crystal	symmetry	case	functional	result	expt.
ordered Na2Se0.5S0.5	P4/mmm	-	GGA-PBEsol	highest zone-centre vibration of the computed cell 241.5 cm⁻¹; energy of mixing from Na2S and Na2Se in the Fm-3m structure 4.13 meV/atom	-
InGaAlAs3	Pmm2	substitutional zinc impurity at the indium site, 1 in 4	GGA-PBEsol	lattice constant a 4.058 Å; lattice constant b 12.17 Å; lattice constant c 5.819 Å; mean distance from the doped site to its 4 nearest neighbours 2.437 Å; change in volume per atom -2.159 %	-
rock-salt MgO	-	-	r²SCAN	computed band gap 5.74 eV	band gap = 7.5 eV (rocksalt, direct)
ordered AlP0.4As0.6	R3m	(11-20) slab, 8.0 Å film	RPBE	ionization potential 5.43 eV	-